Simulation summary

## wurtzite aluminum nitride (P63mc, No. 186), hafnium incorporated on the aluminum sublattice adjacent to scandium incorporated on the aluminum sublattice (HfAl–ScAl), charge -1, spin 1, about Cs symmetry, nucleus: Sc with 4 N at 2.09 to 2.15 Å, part of the defect, 2.79 Å from the atom with the most spin
PBEsol on HSE06 geometries results
remark: not checked against measurements
scandium-45 quadrupole coupling constant (QCC): -16.7 MHz